Computed values

Crystal, Case, Functional, Remark, Relative energy with respect to the ferroelectric Pca2_1 film [meV per formula unit]
"O-deficient, Gd-doped monoclinic Hf₀.₅Zr₀.₅O₂ (P21/c), 6.25% of cation sites holding Gd and 1.56% of O sites empty for charge neutrality", "in-plane cell vectors of the polar phase's (001) plane scaled by -1% biaxial strain, own orientation of lowest energy, one special quasi-random Hf₁₅Zr₁₅Gd₂O₆₃ cell", r2SCAN, not checked against measurements, -27.9
Ti-doped antipolar orthorhombic Pbca Hf₀.₅Zr₀.₅O₂ with 6.25% of the cation sites occupied by Ti, "in-plane cell vectors of the polar phase's (111) plane scaled by -1% biaxial strain, own orientation of lowest energy, one special quasi-random Hf₁₅Zr₁₅Ti₂O₆₄ cell", LDA, not checked against measurements, -18.0
Ti-doped antipolar orthorhombic Pbca ZrO₂ with 6.25% of the cation sites occupied by Ti, "in-plane cell vectors of the polar phase's (111) plane scaled by -3% biaxial strain, own orientation of lowest energy, one special quasi-random Zr₃₀Ti₂O₆₄ cell", PBEsol, not checked against measurements, -21.9
"antipolar orthorhombic (Pbca) ZrO₂ doped with 3.12 cat.% Sr, charge-compensated by oxygen vacancies on 1.56% of the O sites", "in-plane cell vectors of the polar phase's (001) plane scaled by -2% biaxial strain, own orientation of lowest energy, one special quasi-random Zr₃₁SrO₆₃ cell", r2SCAN, not checked against measurements, -38.8
Hf₀.₅Zr₀.₅O₂ in the tetragonal P42/nmc phase with 6.25% silicon substitution on the cation sublattice, "in-plane cell vectors of the polar phase's (001) plane scaled by -3% biaxial strain, own orientation of lowest energy, one special quasi-random Hf₁₅Zr₁₅Si₂O₆₄ cell", r2SCAN+rVV10, "this method missed its lab check; the tetragonal cell is distorted, and is tetragonal only on average", -51.7
"HfO₂, polar orthorhombic phase (Pca21)", "εxx = εyy = -1% referred to the polar phase's (001) plane, this phase's own lowest-energy orientation", r2SCAN, not checked against measurements, 0.0
HfO₂ in the tetragonal P42/nmc phase with 6.25% titanium substitution on the cation sublattice, "in-plane cell vectors of the polar phase's (001) plane scaled by -1% biaxial strain, own orientation of lowest energy, one special quasi-random Hf₃₀Ti₂O₆₄ cell", HSE06 on r2SCAN+rVV10 geometries, "the same calculation in r2SCAN+rVV10 missed its lab check; the tetragonal cell is distorted, and is tetragonal only on average", 49.1
tetragonal (P42/nmc) HfO₂:Sr with Sr at a cation-site fraction of 3.12% and compensating V_O at an O-site fraction of 1.56%, "in-plane cell vectors of the polar phase's (111) plane scaled by +1% biaxial strain, own orientation of lowest energy, one special quasi-random Hf₃₁SrO₆₃ cell", LDA, "the same calculation in r2SCAN+rVV10 missed its lab check; the tetragonal cell is distorted, and is tetragonal only on average", 29.6
polar orthorhombic (Pca21) HfO₂ with Ca on 3.12% of the cation sites and compensating vacancies on 1.56% of the O sites, "in-plane cell vectors of the polar phase's (111) plane scaled by +3% biaxial strain, own orientation of lowest energy, one special quasi-random Hf₃₁CaO₆₃ cell", HSE06 on r2SCAN+rVV10 geometries, not checked against measurements, 0.0
"antipolar orthorhombic (Pbca) HfO₂ doped with 3.12 cat.% Ba, charge-compensated by oxygen vacancies on 1.56% of the O sites", "in-plane cell vectors of the polar phase's (001) plane scaled by -1% biaxial strain, own orientation of lowest energy, one special quasi-random Hf₃₁BaO₆₃ cell", r2SCAN, not checked against measurements, -22.6
"antipolar orthorhombic (Pbca) Hf₀.₅Zr₀.₅O₂ doped with 6.25 cat.% Ga, charge-compensated by oxygen vacancies on 1.56% of the O sites", "in-plane cell vectors of the polar phase's (111) plane scaled by 0% biaxial strain, own orientation of lowest energy, one special quasi-random Hf₁₅Zr₁₅Ga₂O₆₃ cell", PBEsol, not checked against measurements, -2.9
polar orthorhombic (Pca21) Hf₀.₅Zr₀.₅O₂ with Ce on 6.25% of the cation sites, "in-plane cell vectors of the polar phase's (111) plane scaled by -1% biaxial strain, own orientation of lowest energy, one special quasi-random Hf₁₅Zr₁₅Ce₂O₆₄ cell", HSE06 on r2SCAN+rVV10 geometries, not checked against measurements, 0.0